DFT results

[DFT-LDA] ordered Mg0.5Cd0.25Zn0.25Se0.5S0.5 (space group C2) (remark: doubtful: it includes the strain energy of another functional's geometry): formation energy = -1.02 eV/atom
[r2SCAN meta-GGA] Pb4MgSe2Te3 (space group R3m): formation energy = -0.67 eV/atom
[HSE06 hybrid DFT] Fr2LuInI6 (space group Fm-3m): formation energy = -1.46 eV/atom
[r2SCAN meta-GGA] MgScSn2 (space group P4/mmm): formation energy = -0.40 eV/atom